Calculated properties

According to r²SCAN, a-AlSiON (32 at.% Al, 10.7 at.% Si, 33.2 at.% O and 24.1 at.% N) (remark: a learned potential made the glass) has a static dielectric constant of 8.36.
According to r²SCAN, amorphous Al86Zr14 oxide (remark: a learned potential made the glass) has a static dielectric constant of 11.2.
According to r²SCAN, amorphous Si31Se37Te32 (remark: a learned potential made the glass) has a static dielectric constant of 7.53.
According to r²SCAN, a-Zn-Sn-Ga-O (cation ratio Zn:Sn:Ga = 78:14:8) (remark: a learned potential made the glass) has a static dielectric constant of 14.1.
According to r²SCAN, amorphous Zn33Sn26In21Ga20 oxide (remark: a learned potential made the glass) has a static dielectric constant of 13.5.
According to r²SCAN, a-Te-Ge-Si (36 at.% Ge and 27 at.% Si, balance Te) (remark: a learned potential made the glass) has a static dielectric constant of 20.1.
At the r²SCAN level, a-SiMgON (22.9 at.% Si, 19.5 at.% Mg, 42 at.% O and 15.5 at.% N) (remark: a learned potential made the glass) shows a static dielectric constant of 8.22.
At the r²SCAN level, a-Ge-Si-Te-Se (21 at.% Si, 21 at.% Te and 18 at.% Se, balance Ge) (remark: a learned potential made the glass) shows a static dielectric constant of 18.2.